- Al-doped polar orthorhombic HfO2 (Pca2₁) with Al on 12.5% of cation sites and charge-compensating vacancies on 3.12% of O sites, (111) film with εxx = εyy = -2% in the film plane, one Hf28Al4O62 SQS supercell, homogeneous reversal, former spacer layers carrying the polarization afterwards and former polar layers acting as spacers: r2SCAN+rVV10 (remark: not checked against measurements; a more distorted form of the stress-free polar phase is lower; probably an upper bound) ferroelectric switching barrier 14.0 meV per formula unit
- ZrO2 (polar orthorhombic, No. 29) doped with Al and W on 6.25% and 3.12% of the cation sites respectively, 0 GPa, one Zr29Al2WO64 quasirandom supercell, spatially uniform +P to −P switching, tetragonal pathway: PBEsol (remark: not checked against measurements; the tetragonal structure is distorted) ferroelectric switching barrier 25.8 meV per formula unit, energy of the switched state relative to the initial state, with the dopant sites unchanged 9.4 meV per formula unit, half the switched polarization along c 45.6 μC/cm2
- polar orthorhombic (Pca21) ZrO2 with Ba on 6.25% of the cation sites and W on 6.25% of the cation sites, stress-free, one quasi-random Zr28Ba2W2O64 cell, lowest unconstrained path found for polarization reversal in 32 formula units: LDA (remark: not checked against measurements; its saddle is one of uniform reversal) ferroelectric switching barrier 6.3 meV per formula unit
- Ca-doped polar orthorhombic HfO2 (Pca2₁) with Ca on 6.25% of cation sites and charge-compensating vacancies on 3.12% of O sites, (001) film with εxx = εyy = -2% in the film plane, one Hf30Ca2O62 SQS supercell, homogeneous reversal, former spacer layers carrying the polarization afterwards and former polar layers acting as spacers: HSE06 on r2SCAN+rVV10 geometries (remark: not checked against measurements) ferroelectric switching barrier 71.9 meV per formula unit
- vacancy-compensated La-doped Pca2₁ HfO2 (La on 6.25% of cation sites, vacancies on 1.56% of O sites) with the dopants filling adjacent cation planes normal to b in turn, Hf30La2O63 cell at zero stress, coherent polarization reversal via the tetragonal structure: PBEsol (remark: not checked against measurements; the tetragonal structure is distorted) ferroelectric switching barrier 68.1 meV per formula unit, energy of the switched state relative to the initial state, with the dopant sites unchanged 23.2 meV per formula unit, half the switched polarization along c 48.6 μC/cm2
- polar orthorhombic (Pca21) Hf0.25Zr0.75O2 with Gd on 6.25% of the cation sites and compensating vacancies on 1.56% of the O sites, stress-free, one quasi-random Zr23Hf7Gd2O63 cell, uniform polarization reversal with oxygen crossing the cation planes, through Pbcm: PBEsol (remark: not checked against measurements) ferroelectric switching barrier 137.6 meV per formula unit, energy of the switched state relative to the initial state, with the dopant sites unchanged 3.0 meV per formula unit, half the switched polarization along c 65.9 μC/cm2
- GaN (wurtzite), Zn content 8.33% and Ti content 8.33% of cation sites, film orientation (0001), biaxial strain -2%, one Ga40Zn4Ti4N48 SQS, switching path: uniform, via layered hexagonal: PBEsol (remark: not checked against measurements) ferroelectric switching barrier 547.9 meV per formula unit, energy of the switched state relative to the initial state, with the dopant sites unchanged 2.0 meV per formula unit, half the switched polarization along c 140.1 μC/cm2
- polar orthorhombic Hf0.5Zr0.5O2 containing Si on 6.25% of cation sites and uncompensated V_O on 1.56% of O sites, cell relaxed to zero stress, single Hf15Zr15Si2O63 SQS, all units switched together through Pbcm, oxygen penetrating the cation planes: PBEsol (remark: not checked against measurements) ferroelectric switching barrier 183.6 meV per formula unit, energy of the switched state relative to the initial state, with the dopant sites unchanged 10.2 meV per formula unit, half the switched polarization along c 82.4 μC/cm2
- polar orthorhombic Hf0.5Zr0.5O2 (space group Pca2_1) with 3.12% of the cations replaced by Al and 1.56% of the anions replaced by H, zero external stress, one special quasi-random Zr16Hf15AlO63H cell, domain-wall-free switching with interchange of the spacer and polar layers: r2SCAN+rVV10 (remark: not checked against measurements; another path to the same state is lower) ferroelectric switching barrier 103.4 meV per formula unit
- Hf0.5Zr0.5O2 (Pca2₁), (011) film, -3% biaxial strain, Hf16Zr16O64 SQS cell, homogeneous polarization switching via Pbcm with O crossing the cation planes: r2SCAN+rVV10 (remark: not checked against measurements) ferroelectric switching barrier 126.9 meV per formula unit, half the switched polarization along c 65.1 μC/cm2, spontaneous polarization along the film normal 47.4 μC/cm2
- Sn-doped polar orthorhombic Hf0.5Zr0.5O2 (Pca2₁) with Sn on 6.25% of cation sites, (111) film, εxx = εyy = -2%, single SQS cell (Hf15Zr15Sn2O64), lowest unconstrained switching pathway found, 32 f.u. switched: PBEsol (remark: not checked against measurements) ferroelectric switching barrier 24.9 meV per formula unit
- HfO2 (polar orthorhombic, No. 29) doped with Si and Ce on 3.12% and 3.12% of the cation sites respectively, cell relaxed to zero stress, single Hf30SiCeO64 SQS, all units switched together through Pbcm, oxygen penetrating the cation planes: r2SCAN+rVV10 (remark: not checked against measurements) ferroelectric switching barrier 172.7 meV per formula unit, energy of the switched state relative to the initial state, with the dopant sites unchanged 1.1 meV per formula unit, half the switched polarization along c 73.9 μC/cm2